Nb₂CSb(112̄0) surface [R3̄m] (6.5 Å film) was studied in r2SCAN+SOC (remark: doubtful: it includes the strain energy of another functional's geometry), where its surface energy σ equals 1.9 J m-2. Co-site Pd (Pd_Co) (site 3 of 3) in Ta-Co compound TaCo₃ [I4/mmm] (1 in 24) was studied in r2SCAN+rVV10 (remark: doubtful: the cells may be in different spin or electronic states, so their differences needn't come from the stated change), where its near-Fermi-level density of states (DOS, window half-width ≈ 0.4 eV) equals 0.769 states/eV per atom and its total magnetization of the cell equals 17.13 μB. Within HISS, the (110) facet of Ba-Mg-Ag compound Ba₃MgAg₂ [P4/mmm] (8.6 Å film) (remark: doubtful) is found to have a near-Fermi-level density of states (DOS, window half-width ≈ 0.2 eV) of 0.879 states/eV per atom. A sheet of VCl3 [R-3] (2 layers) was studied in rev-vdW-DF2, where its magnetic moment per atom equals 0.5 μB/atom. A neutral Te-site vacancy (V_Te) (site 1 of 2) in scandium indium telluride ScInTe₂ [R3m] (28-atom cell, from the pure elements) was studied in DFT (r2SCAN), where its E_f equals 3.1 eV. Within DFT (r2SCAN), FeCuCl₃Br [P1] is found to have a largest atomic spin magnetic moment of 3.779 μB. Ba2ScSnO6 [Fm-3m] was studied in mBEEF, where its near-Fermi-level density of states (DOS, window half-width ≈ 0.4 eV) equals 0.727 states/eV per atom. Within hybrid DFT (HSE06), the barium strontium titanium oxide BaSr₅TiO₈ [Immm] (far pair) is found to have a shortest Ba···Ba pair distance d_min of 7.160 Å. A neutral Ru-site vacancy (V_Ru) in Ru-Rh-Al compound RuRh₃Al₄ [Pmmm] (32-atom cell) was studied in MS0, where its near-Fermi-level density of states (DOS, window half-width ≈ 0.4 eV) equals 0.231 states/eV per atom. Within r2SCAN+D3(BJ)-ATM, a sheet of ThOI2 [R3m] (4 layers) is found to have an E_vac − E_VBM of 6.0 eV. Hf-site Nb (Nb_Hf) (site 2 of 3) in a sheet of ordered Hf₀.₇₅Ti₀.₂₅SSe (1 in 9) was studied in N12, where its WF equals 5.1 eV. Within hybrid DFT (HSE06), scheelite-type WCaO₄(101) surface (4.7 Å film) is found to have an E_vac − E_VBM of 8.3 eV. Within r2SCAN+rVV10, a neutral Mo interstitial in W2MoReS8 [Imm2] (24-atom cell) (remark: doubtful: the cells may differ in a second way, such as a distortion that only some of them made, so their differences needn't come from the stated change) is found to have a near-Fermi-level density of states (DOS, window half-width ≈ 0.4 eV) of 0.299 states/eV per atom. Within DFT (r2SCAN), a sheet of As2Te3 is found to have an a-axis lattice constant of 4.049 Å and a thickness between the outermost atoms of 6.900 Å. InLiSi₂O₆ clinopyroxene(001) surface (7.6 Å film) was studied in DFT (r2SCAN) (remark: doubtful: the cell's symmetry or starting geometry may have kept it from a lower structure), where its surface energy σ equals 1.6 J m-2. Within DFT (r2SCAN), Se-site As (As_Se) in lithium copper tantalum selenide LiCu₂TaSe₄ [P4̄2m] (1 in 16) is found to have a calculated largest spacing between adjacent energy levels near the Fermi level of 1.440 eV and a calculated ε(lowest unoccupied) − ε(highest occupied) of 0.126 eV.